Computed values

Task: estimate the r²SCAN+rVV10 result for K adatom on a freestanding h-BN monolayer (remark: not checked against measurements).
Answer: neutral defect formation energy referenced to bcc K 0.73 eV

Q: What does rev-vdW-DF2 give for Cl adatom on a freestanding 1T-phase PtSe2 monolayer (remark: not checked against measurements)?
A: The formation energy of the neutral defect relative to gas-phase Cl2 is -0.07 eV.

Q: What does rev-vdW-DF2 give for Au-for-W substitution in a freestanding 2H-phase WS2 monolayer (remark: a lower bound, as the guest's own compounds aren't counted; not checked against measurements)?
A: The neutral defect formation energy (W-rich, Au from fcc Au) is 6.68 eV and the neutral defect formation energy (S-rich, Au from fcc Au) is 4.19 eV.

Task: estimate the hybrid DFT (HSE06) result for Se-site CN substitutional in a freestanding trigonal-prismatic (2H) WSe2 monolayer (remark: a lower bound, as the guest's own compounds aren't counted; not checked against measurements).
Answer: formation energy of the neutral defect under W-rich conditions, with C from graphite and N from N2 gas 2.62 eV and formation energy of the neutral defect under Se-rich conditions, with C from graphite and N from N2 gas 3.59 eV

Q: What does hybrid DFT (HSE06) give for intralayer Ti interstitial in free-standing monolayer 2H-MoSe2 (remark: the same atoms are lower as another defect; not checked against measurements)?
A: The neutral formation energy referenced to hcp Ti is 2.26 eV.

Q: What does hybrid DFT (HSE06) give for Ag on S's site in free-standing monolayer 2H-MoS2 (remark: not checked against measurements)?
A: The formation energy when neutral (from fcc Ag and α-S) is 3.21 eV.

Q: What does rev-vdW-DF2 give for (O2)_S defect in isolated 1L 1T-SnS2 (remark: not checked against measurements)?
A: The neutral formation energy from O2 gas and α-S is -2.52 eV.

Task: estimate the r²SCAN+rVV10 result for N-for-Te substitution in a freestanding 2H-phase WTe2 monolayer (remark: not checked against measurements).
Answer: formation energy of the neutral defect relative to gas-phase N2 and solid Te 0.41 eV

Q: What does rev-vdW-DF2 give for Pd-for-Te substitution in a freestanding 2H-phase MoTe2 monolayer (remark: not checked against measurements)?
A: The formation energy when neutral (from fcc Pd and solid Te) is 2.01 eV.

Task: estimate the rev-vdW-DF2 result for Y on Hf's site in free-standing monolayer 1T-HfS2 (remark: depends on the cell's size; a lower bound, as the guest's own compounds aren't counted; not checked against measurements).
Answer: neutral defect formation energy under Hf-rich conditions, with μ_Y referenced to hcp Y 0.33 eV and neutral defect formation energy under S-rich conditions, with μ_Y referenced to hcp Y -4.38 eV

Q: What does r²SCAN+rVV10 give for substitutional O on the Se site in freestanding 1T-HfSe2 monolayer (remark: not checked against measurements)?
A: The formation energy of the neutral defect relative to gas-phase O2 and solid Se is -2.87 eV.

Task: estimate the rev-vdW-DF2 result for substitutional Nb on the Zr site in freestanding 1T-ZrS2 monolayer (remark: a lower bound, as the guest's own compounds aren't counted; not checked against measurements).
Answer: energy of formation when neutral, zirconium-rich, taking niobium from its bcc crystal 2.22 eV and energy of formation when neutral, sulfur-rich, taking niobium from its bcc crystal -2.48 eV

Task: estimate the hybrid DFT (HSE06) result for substitutional P on the Se site in freestanding 1T-SnSe2 monolayer (remark: a lower bound, as the guest's own compounds aren't counted; not checked against measurements).
Answer: neutral-defect formation energy (tin-rich, P from black phosphorus) 1.49 eV and neutral-defect formation energy (selenium-rich, P from black phosphorus) 2.10 eV